Computed values

hydroxyl-terminated wurtzite ZnO(0001) with bridging OH at a surface density of 5.6 nm⁻², surface Zn atom (bonded to 3 O, and to C of the adsorbate; 1.1 Å below the adsorbate-free surface's top heavy atom) beside intact adsorbed C2H4, surface coverage 0.92 nm⁻²
functional: HSE06 ΔSCF on r2SCAN+rVV10 geometries
remark: the slab has an unscreened polarization field; the slab's own field lowers the top's lines by roughly 0.2 eV against the substrate's; its calibration, in a metal, may not carry over; a bond of the surface opens
BE(Zn 2p3/2) relative to E_vac of the surface prior to adsorption (single-line experimental calibration): 1023.64 eV

bare GaN(10-10), N atom (bonded to N and O) of intact adsorbed N2O, coverage 1.01 per nm²
functional: r2SCAN ΔSCF on r2SCAN+rVV10 geometries
remark: not checked against measurements; less sure, as electrons probably drifted into a level that the hole pulls down
core-level N 1s binding-energy shift (relative to N bonded to N and O in gaseous N2O): -7.20 eV
final-state (screening) part of the N 1s shift (relative to N bonded to N and O in gaseous N2O): -3.48 eV

atomic H coadsorbed with 5.9 preadsorbed Si atoms per nm² on Ru(101̄5), surface cell area 1.35 nm²
functional: RPBE//rev-vdW-DF2
remark: the same calculation in rev-vdW-DF2 missed its lab check on clean surfaces
formation energy with H₂(g) as the reference state: -0.46 eV
E_ads − E_ads(clean surface), positive if weaker: 0.07 eV

amorphous mixed oxide of indium, gallium and zinc in the atomic proportions 3:1:1, In atom (bonded to 6 O; 3.67 Å from the defect) at interstitial H (charge +1; as a hydroxyl; nearest metals In at 2.6 Å, In at 2.6 Å, In at 2.6 Å, Ga at 2.7 Å and In at 2.8 Å)
functional: r²SCAN
remark: not checked against measurements; a learned potential made the glass; includes a lasting rearrangement of the glass; without the cell's charged background, about 0.2 eV higher per unit of positive charge; with the core hole its sign may differ
initial-state contribution to the In 1s binding energy shift from the average over In atoms in the defect-free film: -0.04 eV
initial-state ΔBE(In 1s) vs. the same atom without the defect: -0.09 eV

the gas-phase ligand exchange WH3Br2 + BH3 → WH4Br + BH2Br
functional: collision-limit rate theory on PBE0-D3(BJ)//ωB97X-D3(BJ)
remark: not checked against measurements; no saddle was found, and the real rate may be far lower; one step's saddle wasn't found in DFT; the pair may be trapped as a complex; strong spin-orbit coupling is left out
upper bound on log10 k_HPL at 100 °C (k in cm³/molecule/s): -17.9
upper bound on log10 k_HPL at 200 °C (k in cm³/molecule/s): -15.8
upper bound on log10 k_HPL at 300 °C (k in cm³/molecule/s): -14.4
upper bound on log10 k_HPL at 400 °C (k in cm³/molecule/s): -13.5

vanadium in place of an zirconium atom in amorphous Cu₅₀Zr₅₀, unweighted average over sites
functional: RPBE on r2SCAN geometries
remark: not checked against measurements; a learned potential made the glass; only 1 site gave a value; sites were chosen for an easy hop of the host's atom
binding energy with an adjacent zirconium vacancy, positive when binding is favorable: -0.28 eV
energy barrier for hopping into an adjacent Zr vacancy: 0.67 eV

non-crystalline Ta₂O₅, reaction Ta-O + H2S → Ta-SH + H-O of one molecule with one Ta-O bond, single site chosen for a low-energy product: bond length 1.94 Å, Ta under attack with 6 O neighbors, departing O with 2 Ta neighbors and a bond angle of 133°
functional: PBE0-D3(BJ) on r2SCAN+rVV10 geometries
remark: a learned potential made the glass
calculated band gap at Γ of the host cell before the molecule is added: 5.48 eV
calculated band gap Eg of the simulation cell (Γ point, pre-reactive complex): 5.22 eV

3C-SiC (F-43m), B on C's site next to interstitial H, 3C polytype, charge +1, spin 1/2, about C2v symmetry, nucleus: C with 4 Si at 1.88 to 1.89 Å, 6.16 Å from the atom with the most spin, mean of 2 alike
functional: HSE
remark: probably depends on the cell's size
smallest-magnitude principal value of the ¹³C hyperfine tensor: 0.14 MHz
intermediate-magnitude principal value of the ¹³C hyperfine tensor: 0.15 MHz
largest-magnitude principal value of the ¹³C hyperfine tensor: 7.71 MHz
part of the ¹³C hyperfine constant a_iso due to core-electron spin polarization: -2.83 MHz

polar orthorhombic (Pca21) Hf₀.₅Zr₀.₅O₂ with Pr on 18.8% of the cation sites and compensating vacancies on 4.69% of the O sites, fully relaxed, one Hf₁₃Zr₁₃Pr₆O₆₁ special quasirandom structure (SQS), single-domain, x_1 along the long axis and x_3 along P, with P referenced to fluorite
functional: r2SCAN+rVV10
remark: the polar phase is strongly distorted
piezoelectric tensor component e33 at fixed internal coordinates: 0.34 C/m2
e33^int: -0.40 C/m2
C33 at fixed internal atomic coordinates: 409 GPa

clean monoclinic WO₃(001), ordered monolayer of the carboxylic acid C7H5F9O2 (R-COOH → RCOO* + H*, R = 1H,1H,2H,2H-perfluorohexyl, H* on a surface anion)
functional: BEEF-vdW on rev-vdW-DF2 geometries
remark: this kind of calculation missed its lab check; at one density or more, protons moved, so the layer isn't quite the equation's product
packing density with the lower energy per molecule (1.84 vs. 3.69): 3.69 molecules/nm²

a single S adatom on bare RuAl(110)
functional: r2SCAN+rVV10
remark: not checked against measurements; the program warned about an electronic state; the slab's magnetism may be an artefact
adatom adsorption energy E_ads (gas-phase atom as zero, negative if bound): -5.477 eV

gallium zinc oxide (amorphous, 1 Ga per 5 Zn), Zn atom (bonded to 4 O; 3.79 Å from the defect) at an O vacancy (charge 0; the missing O was bonded to 4 Zn; nearest metals Zn at 1.6 Å, Zn at 1.7 Å, Zn at 1.7 Å, Zn at 2.0 Å and Zn at 3.1 Å)
functional: r²SCAN
remark: such values missed their lab check; a learned potential made the glass; the sign means little, as η is near 1
⁶⁷Zn quadrupolar coupling constant C_Q: 19.2 MHz
quadrupole asymmetry parameter η: 0.94